Calculated properties

According to WC, rhombohedral AuPtLaMg [No. 160] has an enthalpy of formation of -0.85 eV/atom.

According to WC, tetragonal Y4CS3 [No. 139] (remark: doubtful: it includes the strain energy of another functional's geometry) has an enthalpy of formation of -1.88 eV/atom.

At the r²SCAN+rVV10 level, cubic Al8NiCu3 [No. 221] shows an enthalpy of formation of -0.27 eV/atom.

According to RPA@r²SCAN, hexagonal IrCaB [No. 187] has an enthalpy of formation of -0.46 eV/atom.

According to PET-OMat-S (machine-learned potential), monoclinic In3Zn2AlPt3Ba3 [No. 8] has an enthalpy of formation of -0.57 eV/atom.

According to HSE06, triclinic Sc2MnS2Se2 [No. 1] has an enthalpy of formation of -1.57 eV/atom.

At the rev-vdW-DF2 level, orthorhombic PdRb2As2 [No. 63] shows an enthalpy of formation of -0.49 eV/atom.

At the BLYP level, rhombohedral Zn3Cd2O5 [No. 166] (remark: doubtful: it includes the strain energy of another functional's geometry) shows an enthalpy of formation of -1.30 eV/atom.